First-principles data

## gaseous SnMe2F2, name: difluorodimethyltin
G0W0@ωB97X-D3(BJ)//ωB97X-D3(BJ) results
remark: not checked against measurements
ionization energy of occupied level 8, counted from the highest, degenerate levels grouped: 17.1 eV
ionization energy of occupied level 9, counted from the highest, degenerate levels grouped: 23.3 eV
ionization energy of occupied level 10, counted from the highest, degenerate levels grouped: 35.0 eV

## gaseous Al(Me-amd), name: (N,N'-dimethylacetamidinato)aluminium
G0W0@ωB97X-D3(BJ)//ωB97X-D3(BJ) results
remark: not checked against measurements
ionization energy of occupied level 8, counted from the highest, degenerate levels grouped: 14.7 eV
ionization energy of occupied level 9, counted from the highest, degenerate levels grouped: 15.0 eV
ionization energy of occupied level 10, counted from the highest, degenerate levels grouped: 15.9 eV
ionization energy of occupied level 11, counted from the highest, degenerate levels grouped: 16.6 eV
ionization energy of occupied level 12, counted from the highest, degenerate levels grouped: 16.7 eV
ionization energy of occupied level 13, counted from the highest, degenerate levels grouped: 17.7 eV

## gaseous ZnMe(OtBu), name: (tert-butoxo)(methyl)zinc
G0W0@ωB97X-D3(BJ)//ωB97X-D3(BJ) results
remark: not checked against measurements
ionization energy of occupied level 8, counted from the highest, degenerate levels grouped: 13.9 eV
ionization energy of occupied level 9, counted from the highest, degenerate levels grouped: 14.0 eV
ionization energy of occupied level 10, counted from the highest, degenerate levels grouped: 15.2 eV
ionization energy of occupied level 11, counted from the highest, degenerate levels grouped: 15.2 eV
ionization energy of occupied level 12, counted from the highest, degenerate levels grouped: 15.3 eV
ionization energy of occupied level 13, counted from the highest, degenerate levels grouped: 16.8 eV

## gaseous TeMePh, name: methyl(phenyl)tellurium
G0W0@ωB97X-D3(BJ)//ωB97X-D3(BJ) results
remark: not checked against measurements
ionization energy of occupied level 8, counted from the highest, degenerate levels grouped: 13.4 eV
ionization energy of occupied level 9, counted from the highest, degenerate levels grouped: 14.4 eV
ionization energy of occupied level 10, counted from the highest, degenerate levels grouped: 14.7 eV
ionization energy of occupied level 11, counted from the highest, degenerate levels grouped: 14.8 eV
ionization energy of occupied level 12, counted from the highest, degenerate levels grouped: 15.1 eV
ionization energy of occupied level 13, counted from the highest, degenerate levels grouped: 15.4 eV

## gaseous CClBr3, name: tribromochloromethane
G0W0@ωB97X-D3(BJ)//ωB97X-D3(BJ) results
remark: not checked against measurements
ionization energy of occupied level 8, counted from the highest, degenerate levels grouped: 25.1 eV
ionization energy of occupied level 9, counted from the highest, degenerate levels grouped: 25.7 eV
ionization energy of occupied level 10, counted from the highest, degenerate levels grouped: 28.5 eV

## gaseous SbBr2(NH2), name: amidodibromoantimony
G0W0@ωB97X-D3(BJ)//ωB97X-D3(BJ) results
remark: not checked against measurements
ionization energy of occupied level 8, counted from the highest, degenerate levels grouped: 13.9 eV
ionization energy of occupied level 9, counted from the highest, degenerate levels grouped: 17.1 eV
ionization energy of occupied level 10, counted from the highest, degenerate levels grouped: 18.2 eV
ionization energy of occupied level 11, counted from the highest, degenerate levels grouped: 23.8 eV
ionization energy of occupied level 12, counted from the highest, degenerate levels grouped: 24.3 eV
ionization energy of occupied level 13, counted from the highest, degenerate levels grouped: 27.1 eV

## gaseous AlH(OMe)2, name: hydridodimethoxoaluminium
G0W0@ωB97X-D3(BJ)//ωB97X-D3(BJ) results
remark: not checked against measurements
ionization energy of occupied level 8, counted from the highest, degenerate levels grouped: 16.7 eV
ionization energy of occupied level 9, counted from the highest, degenerate levels grouped: 22.3 eV
ionization energy of occupied level 10, counted from the highest, degenerate levels grouped: 30.6 eV

## gaseous AlH2(NCO), name: dihydrido(isocyanato)aluminium
G0W0@ωB97X-D3(BJ)//ωB97X-D3(BJ) results
remark: not checked against measurements
ionization energy of occupied level 8, counted from the highest, degenerate levels grouped: 28.8 eV
ionization energy of occupied level 9, counted from the highest, degenerate levels grouped: 33.8 eV

## gaseous SnHBr3, name: tribromohydridotin
G0W0@ωB97X-D3(BJ)//ωB97X-D3(BJ) results
remark: not checked against measurements
ionization energy of occupied level 8, counted from the highest, degenerate levels grouped: 24.9 eV

## gaseous SnCl2(thf), name: dichloro(tetrahydrofuran)tin
G0W0@ωB97X-D3(BJ)//ωB97X-D3(BJ) results
remark: not checked against measurements
ionization energy of occupied level 8, counted from the highest, degenerate levels grouped: 13.0 eV
ionization energy of occupied level 9, counted from the highest, degenerate levels grouped: 13.0 eV
ionization energy of occupied level 10, counted from the highest, degenerate levels grouped: 13.5 eV
ionization energy of occupied level 11, counted from the highest, degenerate levels grouped: 13.5 eV
ionization energy of occupied level 12, counted from the highest, degenerate levels grouped: 14.8 eV
ionization energy of occupied level 13, counted from the highest, degenerate levels grouped: 15.3 eV

## gaseous AlF3(PMe3), name: trifluoro(trimethylphosphine)aluminium
G0W0@ωB97X-D3(BJ)//ωB97X-D3(BJ) results
remark: not checked against measurements
ionization energy of occupied level 8, counted from the highest, degenerate levels grouped: 15.1 eV
ionization energy of occupied level 9, counted from the highest, degenerate levels grouped: 15.4 eV
ionization energy of occupied level 10, counted from the highest, degenerate levels grouped: 16.1 eV
ionization energy of occupied level 11, counted from the highest, degenerate levels grouped: 16.2 eV
ionization energy of occupied level 12, counted from the highest, degenerate levels grouped: 16.6 eV
ionization energy of occupied level 13, counted from the highest, degenerate levels grouped: 19.2 eV

## gaseous Al(EtCp)Me2, name: (ethylcyclopentadienyl)dimethylaluminium
G0W0@ωB97X-D3(BJ)//ωB97X-D3(BJ) results
remark: not checked against measurements
ionization energy of occupied level 8, counted from the highest, degenerate levels grouped: 13.4 eV
ionization energy of occupied level 9, counted from the highest, degenerate levels grouped: 13.5 eV
ionization energy of occupied level 10, counted from the highest, degenerate levels grouped: 13.8 eV
ionization energy of occupied level 11, counted from the highest, degenerate levels grouped: 14.5 eV
ionization energy of occupied level 12, counted from the highest, degenerate levels grouped: 14.9 eV
ionization energy of occupied level 13, counted from the highest, degenerate levels grouped: 15.5 eV